First-principles data

HSE06 run on Ca₂ZrO₄ (Pbam, #55) finished: computed E_g^dir = 5.51 eV, crystallographic density D_x = 4.22 g cm⁻³, E_hull (compound itself excluded from the hull) = -8 meV atom⁻¹
HSE06 run on ZnBe₂Se₃ (Cc, #9) finished: computed E_g^dir = 3.83 eV, computed band gap including spin-orbit coupling = 3.40 eV
HSE06 run on SrAg2GeSe4 (I222) finished: net magnetization = 0.00 Bohr magnetons per atom
r2SCAN run on Pd₃AuGa₄ (R3, #146), (01-12) surface plane finished: surface energy = 1.11 J m-2
B3LYP run on Ag₁₆Al₈B₈OS₃₁ (P1, #1) finished: volume = 19.4 Å3/atom
r2SCAN+rVV10 run on Rb₄BaI₆ (R-3c, #167) finished: crystallographic density D_x = 3.91 g cm⁻³, E_hull (compound itself excluded from the hull) = 38 meV atom⁻¹, cohesive energy = 3.08 eV per atom
HSE06 run on LiNbF₆ (R-3, #148) finished: computed E_g^dir = 7.66 eV, computed band gap including spin-orbit coupling = 7.59 eV
r2SCAN+rVV10 run on Zr4Pd2O (Fd-3m) finished: elongation of the Wulff polyhedron = 1, ECS flatness = 1, weighted surface energy of the Wulff shape = 2.082 J m-2, formation energy of a 5 nm nanoparticle = -0.992 eV per atom, equilibrium crystal shape (ECS) sphericity Ψ = 0.99